DFT results

Calculations on Pt$_{2}$CuIn$_{4}$ (R-3m) with r2SCAN yield an avg. Bader vol. (Pt) of 24.9 Å³, an avg. Bader vol. (Cu) of 15.6 Å³ and an avg. Bader vol. (In) of 20.1 Å³.

With r2SCAN, we obtain for Ti$_{5}$VC$_{4}$ (C2/m) an avg. Bader vol. (Ti) of 11.6 Å³, an avg. Bader vol. (V) of 7.9 Å³ and an avg. Bader vol. (C) of 12.8 Å³.

With r2SCAN, we obtain for Y$_{8}$ZnSe$_{4}$S$_{3}$ (R-3m) an avg. Bader vol. (Y) of 16.0 Å³, an avg. Bader vol. (Zn) of 31.2 Å³, an avg. Bader vol. (Se) of 31.6 Å³ and an avg. Bader vol. (S) of 27.8 Å³.

Calculations on Ca$_{5}$Al$_{4}$ (C2/m) with r2SCAN yield an avg. Bader vol. (Ca) of 17.4 Å³ and an avg. Bader vol. (Al) of 44.5 Å³.

With r2SCAN+rVV10, we obtain for Mn$_{3}$PtS$_{8}$ (R-3m) an avg. Bader vol. (Mn) of 8.9 Å³, an avg. Bader vol. (Pt) of 15.3 Å³ and an avg. Bader vol. (S) of 23.1 Å³.

With r2SCAN+rVV10, we obtain for KSeBr3 (P21/m) an avg. Bader vol. (K) of 21.6 Å³, an avg. Bader vol. (Se) of 26.3 Å³ and an avg. Bader vol. (Br) of 36.4 Å³.

With r2SCAN, we obtain for CaSc$_{2}$SiN$_{4}$ (Cmcm) an avg. Bader vol. (Ca) of 12.1 Å³, an avg. Bader vol. (Sc) of 8.7 Å³, an avg. Bader vol. (Si) of 3.4 Å³ and an avg. Bader vol. (N) of 15.4 Å³.

With r2SCAN, we obtain for YScCuAl (F-43m) an avg. Bader vol. (Y) of 16.5 Å³, an avg. Bader vol. (Sc) of 12.9 Å³, an avg. Bader vol. (Cu) of 23.6 Å³ and an avg. Bader vol. (Al) of 29.2 Å³.